r2SCAN run on 4H-silicon carbide, Ga-for-Si substitution (site 1 of 2), 1/16 substitution finished: unit-cell edge length a = 3.084 angstrom, cell length c = 10.15 angstrom, lattice volume change on a per-atom basis = 1.229 %
r²SCAN+SOC run on Hf2W2C3 (R-3m), P substituting for C (next to 3 Hf and 3 W), 1 in 12 finished: density of states within about 0.4 eV of the Fermi energy = 0.459 states/eV per atom